Simulation summary

According to DFT (r2SCAN), orthorhombic Ba₂Pd₄SnSb₃ (C222) has a density of states within about 0.4 eV of the Fermi level of 0.499 states/eV per atom.
According to DFT (r2SCAN), neutral titanium on the iridium site in tetragonal HfTiIr₄Zn₂ (P4/mmm) (32-atom host supercell) has a density of states within about 0.4 eV of the Fermi level of 0.323 states/eV per atom.
According to DFT (LDA), a tellurium atom occupying a boron lattice site in trigonal VB₂ (P3̄m1) (1 of 36 replaced) has a density of states within about 0.4 eV of the Fermi level of 0.490 states/eV per atom.
At the hybrid DFT (HSE06) level, a beryllium atom occupying an iridium lattice site in D019 MoIr₃ (1 of 18 replaced) shows a density of states within about 0.4 eV of the Fermi level of 0.472 states/eV per atom.